FeGa6Ge2 (P-62m) / MACE-MPA-0 (machine-learned potential) / lowest zone-center optical phonon frequency (negative if imaginary) 51.33 cm⁻¹
Na2IrBr5 (P4/mmm) / MACE-MPA-0 (machine-learned potential) / lowest zone-center optical phonon frequency (negative if imaginary) -80.65 cm⁻¹
BaPt4O8 (R-3m) / PBEsol / lowest zone-center optical phonon frequency (negative if imaginary) -103.7 cm⁻¹
FeRh3Ni3 (I4mm) / r2SCAN (remark: doubtful) / lowest zone-center optical phonon frequency (negative if imaginary) 76.11 cm⁻¹
SrAu2B2 (Fddd) / PET-OMat-S (machine-learned potential) (remark: doubtful: it relaxed to a cell whose proportions differ from the given one's by over 8%) / lowest zone-center optical phonon frequency (negative if imaginary) -102.4 cm⁻¹
UCd2O5 (C2/c), biaxial ε_∥ = +3%, (001) plane / r2SCAN / lowest zone-center optical phonon frequency (negative if imaginary) 53.55 cm⁻¹ / mean electronic dielectric constant ε_∞ 4.578 / zero-frequency electronic refractive index (directional average) 2.140
Mo2GaC (R3m) / PET-OMAD-S (machine-learned potential) / lowest zone-center optical phonon frequency (negative if imaginary) 120.4 cm⁻¹
MgSbTe2Cl (C2/m) / PET-OMAD-S (machine-learned potential) / lowest zone-center optical phonon frequency (negative if imaginary) 39.70 cm⁻¹
Cu2MnSiS3Se (Cm) / MACE-MPA-0 (machine-learned potential) / lowest zone-center optical phonon frequency (negative if imaginary) 68.74 cm⁻¹
Co2Ni (C2/m) / SevenNet-0 (machine-learned potential) / lowest zone-center optical phonon frequency (negative if imaginary) 150.5 cm⁻¹
KZnN3O6 (R3) / PBEsol / lowest zone-center optical phonon frequency (negative if imaginary) 82.97 cm⁻¹ / mean electronic dielectric constant ε_∞ 3.208 / zero-frequency electronic refractive index (directional average) 1.791 / optical birefringence (extraordinary minus ordinary) -0.013
C12H12O4 (C2/m) / r²SCAN+D3(BJ) / lowest zone-center optical phonon frequency (negative if imaginary) 35.48 cm⁻¹
HfZrPd6 (P4/mmm) / PET-OMat-S (machine-learned potential) / lowest zone-center optical phonon frequency (negative if imaginary) 57.12 cm⁻¹
LaFI2 (P63/mmc) / SevenNet-l3i5+D3(BJ) (machine-learned potential) / lowest zone-center optical phonon frequency (negative if imaginary) 13.38 cm⁻¹
InB5N4P2 (P-6m2) / rVV10 / lowest zone-center optical phonon frequency (negative if imaginary) -476.5 cm⁻¹
TaWIrPt5 (Amm2) / PET-OMat-S (machine-learned potential) / lowest zone-center optical phonon frequency (negative if imaginary) 67.27 cm⁻¹
FeRh2Al3 (P4/mmm) / MACE-MPA-0 (machine-learned potential) / lowest zone-center optical phonon frequency (negative if imaginary) 114.8 cm⁻¹
La3SnN2 (I4/mmm) / MACE-MPA-0 (machine-learned potential) / lowest zone-center optical phonon frequency (negative if imaginary) 57.18 cm⁻¹
ordered Sn2.5Si0.5N4 (R-3m) / PET-OMat-S (machine-learned potential) / lowest zone-center optical phonon frequency (negative if imaginary) 101.5 cm⁻¹
AgGaGeSe4 (I-4) / vdW-DF-C09 / lowest zone-center optical phonon frequency (negative if imaginary) 56.08 cm⁻¹
CoRuHf3Si4 (Cm) / PET-OMat-S (machine-learned potential) / lowest zone-center optical phonon frequency (negative if imaginary) 89.99 cm⁻¹
CIN (Pmmn) / r²SCAN+D3(BJ) / lowest zone-center optical phonon frequency (negative if imaginary) 41.90 cm⁻¹ / mean electronic dielectric constant ε_∞ 2.986 / zero-frequency electronic refractive index (directional average) 1.728
Mg2Hg3Zn2Te7 (R3m) / SevenNet-0+D3(BJ) (machine-learned potential) / lowest zone-center optical phonon frequency (negative if imaginary) 12.65 cm⁻¹
VPtSe2Te2 (P-3m1) / rVV10 / lowest zone-center optical phonon frequency (negative if imaginary) 29.31 cm⁻¹
Ti3MoZn2 (Cmmm) / SevenNet-l3i5 (machine-learned potential) / lowest zone-center optical phonon frequency (negative if imaginary) 17.97 cm⁻¹
Ti6IrBi (Pm-3) / PET-OMat-S (machine-learned potential) / lowest zone-center optical phonon frequency (negative if imaginary) 97.46 cm⁻¹
Ti3NiTe6 (R-3) / PBEsol / lowest zone-center optical phonon frequency (negative if imaginary) 92.49 cm⁻¹
ordered Cd0.5Hg0.25Zn0.25Se (Pm) / MACE-MPA-0 (machine-learned potential) / lowest zone-center optical phonon frequency (negative if imaginary) 23.30 cm⁻¹
Ta2Mo3 (I4/mmm) / PET-OMat-S (machine-learned potential) / lowest zone-center optical phonon frequency (negative if imaginary) 88.42 cm⁻¹
Ga2AlN2P (Imm2) / GAM / lowest zone-center optical phonon frequency (negative if imaginary) 153.7 cm⁻¹ / absorption edge at α = 10 μm⁻¹ 3.063 eV / reflectance (589 nm) 24.09 % / RI at 589 nm 2.921 / k (589 nm) 0.131 / RI at 193 nm 2.518
ordered Mg0.6Hg0.4S0.2Te0.8 (R3m) / r2SCAN / lowest zone-center optical phonon frequency (negative if imaginary) 16.76 cm⁻¹
CoCu3Al (I4mm) / SevenNet-l3i5 (machine-learned potential) (remark: doubtful: it relaxed to a cell whose proportions differ from the given one's by over 8%) / lowest zone-center optical phonon frequency (negative if imaginary) 126.2 cm⁻¹